Simulation summary

| compound | symmetry | system | functional | remark | result | expt. |
|---|---|---|---|---|---|---|
| MgB4 | Pnma, #62 | Pb atom occupying a B lattice site (4-fold site), 1 of 32 replaced | r2SCAN | - | lattice constant a 5.712 Å; lattice constant b 4.455 Å; lattice constant c 7.544 Å; mean distance from the doped site to its 4 nearest neighbours 2.296 Å; change in volume per atom 8.053 % | - |
| 1:2 ordered perovskite Ba3MgTa2O9 | - | Nb atom occupying a Ta lattice site, 1 of 6 replaced | r2SCAN | - | lattice constant a 5.782 Å; lattice constant c 7.103 Å; mean distance from the doped site to its 6 nearest neighbours 2.014 Å; change in volume per atom 0.032 % | - |
| ilmenite CdSnO3 | R-3, #148 | H atom occupying an O lattice site, 1 of 24 replaced | r2SCAN | - | lattice constant a 5.487 Å; lattice constant c 15.04 Å; mean distance from the doped site to its 3 nearest neighbours 2.207 Å; change in volume per atom 1.090 % | - |
| Ti5Sn3 | P6_3/mcm, #193 | Sc atom occupying a Ti lattice site (15-fold site), 1 of 20 replaced | PBEsol | - | lattice constant a 7.985 Å; lattice constant c 5.397 Å; mean distance from the doped site to its 15 nearest neighbours 3.222 Å; change in volume per atom 0.896 % | - |
| TiTaW6 | P4/mmm | Bi substituting for Ta, 1 in 4 | r2SCAN | - | lattice constant a 4.514 Å; lattice constant c 6.372 Å; mean distance from the doped site to its 8 nearest neighbours 2.831 Å; change in volume per atom 1.246 % | - |
| ScPtIn2 | Cmcm | - | r2SCAN | - | lattice constant a 4.266 Å; lattice constant b 10.15 Å; lattice constant c 7.628 Å | - |
| Sc5In2AlN8 | C222, #21 | C atom occupying a N lattice site (next to 1 Al, 1 In and 4 Sc), 1 of 16 replaced | r2SCAN | - | lattice constant a 6.385 Å; lattice constant b 8.959 Å; lattice constant c 6.397 Å; mean distance from the doped site to its 6 nearest neighbours 2.257 Å; change in volume per atom 0.689 % | - |
| wurtzite CdSe | - | - | HSE06 | - | lattice constant a 4.350 Å; lattice constant c 7.088 Å | a = 4.3, c = 7.01 Å (wurtzite, 300 K) |
| PdPt2Sb2 | R-3m, #166 | In atom occupying a Sb lattice site, 1 of 14 replaced | r2SCAN | - | lattice constant a 4.022 Å; lattice constant c 21.34 Å; mean distance from the doped site to its 6 nearest neighbours 2.744 Å; change in volume per atom -0.086 % | - |
| Sr2CN2F2 | P-3m1 | S substituting for F, 1 in 8 | r2SCAN | - | lattice constant a 4.109 Å; lattice constant c 8.508 Å; mean distance from the doped site to its 10 nearest neighbours 2.989 Å; change in volume per atom 5.763 % | - |
| Fr2AgGaF6 | Fm-3m | - | r2SCAN | - | lattice constant a 8.902 Å | - |
| HfSe3 | P2_1/m, #11 | Cu atom occupying a Hf lattice site, 1 of 8 replaced | r²SCAN+rVV10 | - | lattice constant a 5.427 Å; lattice constant b 3.717 Å; lattice constant c 9.503 Å; mean distance from the doped site to its 8 nearest neighbours 2.849 Å; change in volume per atom 0.575 % | - |
| BaPdGa | P213 | - | r2SCAN | - | lattice constant a 6.892 Å; density 6.359 g/cm³; mean distance to the nearest neighbour 2.687 Å; shortest distance between two atoms 2.481 Å | - |
| ordered Sr0.5Ca0.5Ga2 | F-43m, #216 | Na atom occupying a Sr lattice site, x_Na = 12.5% | r2SCAN | doubtful: the k-mesh, or the interpolation on it, may be too coarse | lattice constant a 7.986 Å; change in volume per atom -1.441 % | - |
| La2Cu3Si | P6_3/mmc, #194 | - | r2SCAN | - | lattice constant a 5.569 Å; lattice constant c 8.234 Å | - |
| BaCu4Se3 | Cmcm, #63 | - | r2SCAN | - | lattice constant a 4.096 Å; lattice constant b 15.13 Å; lattice constant c 10.33 Å | - |
| CoAg4Al3 | Pmm2, #25 | - | PBEsol | - | lattice constant a 2.958 Å; lattice constant b 7.089 Å; lattice constant c 5.785 Å | - |
| Ca6NiAs2 | P-62m | - | r2SCAN | - | lattice constant a 7.904 Å; lattice constant c 4.414 Å | - |
| Sc3Al2N5 | R-3m | - | r2SCAN | - | lattice constant a 3.071 Å; lattice constant c 37.37 Å | - |
| Mo6CoAg | Pm-3, #200 | Pt atom occupying an Ag lattice site, 1 of 4 replaced | PBEsol | - | lattice constant a 4.909 Å; mean distance from the doped site to its 12 nearest neighbours 2.752 Å; change in volume per atom -0.218 % | - |
| Gd4Sb3 | I-43d, #220 | - | PBEsol | - | lattice constant a 9.180 Å | - |
| stannite Cu2CdGeSe4 | I-42m, #121 | Rh atom occupying a Ge lattice site, 1 of 4 replaced | r2SCAN | - | lattice constant a 5.772 Å; lattice constant c 11.03 Å; mean distance from the doped site to its 4 nearest neighbours 2.381 Å; change in volume per atom -0.516 % | - |
| Heusler FeCo2Ge | Fm-3m | Zn substituting for Ge, 1 in 8 | r2SCAN | - | lattice constant a 5.689 Å; mean distance from the doped site to its 8 nearest neighbours 2.491 Å; change in volume per atom -0.745 % | - |
| Mo2GaC MAX phase | P63/mmc | Si substituting for Ga, 1 in 8 | r2SCAN | - | lattice constant a 3.070 Å; lattice constant c 12.92 Å; mean distance from the doped site to its 12 nearest neighbours 2.859 Å; change in volume per atom -0.416 % | - |